Simulation summary

ScCo2NiC [P4/mmm], neutral C-on-Ni antisite, 30-atom cell, from the pure elements / r2SCAN+rVV10 / formation energy 1.3 eV
CdZn2Li3Rb3S6 [F222, #22] / PBEsol+D3 / mean electron effective mass 0.24 electron masses
Ni2Pd2GeSi [P4mm, #99], nickel-site cobalt, 1/8 substitution / GGA-PBEsol / density of states within about 0.4 eV of the Fermi level 0.198 states/eV per atom
CaKAs [P4/nmm, #129] / r2SCAN+D3(BJ) / calculated smallest direct gap 2.023 eV
Bi2SnZn(110) slab [I-42d, #122], film 4.6 angstroms in thickness / HSE / electron affinity 4.0 eV
Nb2VAu [P4/mmm], (110) surface, 4.6 Å film / CHGNet 0.3.0 (machine-learned potential) / surface energy 1.3 J/m²
Zn3SnS4 [P-43m, #215] / N12 / volume 22 Å³ per atom
CuK4RbSb2 [R-3m, #166], neutral oxygen interstitial defect, 32-atom supercell, referenced to the pure elements / MS0 (remark: doubtful: it includes the strain energy of another functional's geometry) / formation energy -2.5 eV
HfSe3 [P2_1/m, #11], selenium-site rhodium (site 1 of 3), 1/24 substitution / rev-vdW-DF2 (remark: doubtful: it includes the strain energy of another functional's geometry) / substitution energy 1.6 eV
SnAl8Sr9Si18 [C2/m, #12], far configuration / HSE / density of states within about 0.4 eV of the Fermi level 0.155 states/eV per atom
Co3Ru6Mo [P3m1, #156], cobalt-site iridium (next to 9 Co and 3 Mo), with 16.7% iridium / GGA-PBEsol / density of states within about 0.4 eV of the Fermi level 0.990 states/eV per atom / spin polarisation near the Fermi level -7.29 % / net spin moment of the cell 6.278 μB / largest spin moment on one atom 1.438 μB
alpha-Ti [P63/mmc], Sr substituting for Ti, 5.56% Sr / GGA-PBEsol / density of states within about 0.4 eV of the Fermi level 1.309 states/eV per atom
Rb2PdO2 [Immm], (010) surface, 6.1 Å film / r²SCAN / electron affinity 0.5 eV
Rb3NaBe2F8 [P-3m1], neutral F vacancy (5-fold site), 28-atom cell, from the pure elements / r²SCAN / formation energy 7.2 eV
PtMo2C [P-3m1, #164] / r²SCAN / density of states within about 0.4 eV of the Fermi level 0.672 states/eV per atom
Cu2CsCl2I(100) slab [P2_1/m, #11], film 21.2 angstroms in thickness / r²SCAN / electron affinity 2.1 eV
SrO2(010) slab [C2/c, #15], film 3.8 angstroms in thickness / HSE / calculated band gap 4.0 eV
AlGaAsSb(010) slab [Pmc2_1, #26], film 14.4 angstroms in thickness / WC / calculated band gap 0.3 eV
Au2Sr2PAs [P-6m2, #187] / GGA-PBEsol (remark: without LO-TO splitting) / highest zone-center phonon frequency 200 cm⁻¹
RhAl3 [P42/mnm], Ga substituting for Al (2-fold site), 1 in 24 / BEEF-vdW (remark: doubtful: it includes the strain energy of another functional's geometry) / substitution energy 0.1 eV
Ni2SrF6(11-20) slab [P-31m, #162], film 7.8 angstroms in thickness / HSE / electron affinity 2.9 eV
WC-type MoN [P-6m2, #187], molybdenum-site zinc, with 12.5% zinc / HSE / density of states within about 0.4 eV of the Fermi level 0.315 states/eV per atom
InCu5Au6(001) slab [P2/m, #10], film 13.3 angstroms in thickness / GGA-PBEsol / work function 5.1 eV
Fe4PtNi3 [P4/mmm], Zn substituting for Ni (site 1 of 3), 1 in 12 / r²SCAN / substitution energy 0.3 eV
AgBC4N4 [P-43m, #215], silver-site chromium, 1/4 substitution / r²SCAN / lattice constant a 5.683 Å / mean distance from the doped site to its 4 nearest neighbours 2.038 Å / change in volume per atom -3.160 %
LiKO(010) slab [Cmce, #64], film 9.5 angstroms in thickness / HSE / surface energy 0.9 J/m²
CoKCl3 [P6_3/mmc, #194] / HSE (remark: doubtful: the run may have ended in a false, metastable or unconverged electronic or spin state) / formation energy -1.6 eV per atom
V3Ni5 [Pbam], Fe substituting for V (next to 8 Ni and 4 V), 1 in 12 / r²SCAN (remark: doubtful: the average over energy may be far from the value at the Fermi level itself, and can even change the other way) / density of states within about 0.4 eV of the Fermi level 0.946 states/eV per atom
Sc3Se2S2(110) slab [C2/m, #12], film 3.5 angstroms in thickness / r²SCAN / work function 4.2 eV
Sc2Pd5Al [Pbam], La substituting for Sc, 1 in 8 / r²SCAN / lattice constant a 5.631 Å / lattice constant b 11.09 Å / lattice constant c 4.147 Å / mean distance from the doped site to its 12 nearest neighbours 2.965 Å / change in volume per atom 2.709 %
RuAg2Zn5 [C2/m], Ga substituting for Zn (next to 4 Ru and 8 Zn), 1 in 20 / r²SCAN / substitution energy 0.0 eV
YSc4In2N7 [C2/m], Cd substituting for Sc (site 2 of 2), 1 in 8 / HSE / calculated widest gap near the Fermi level 2.392 eV / calculated gap between filled and empty levels 0.000 eV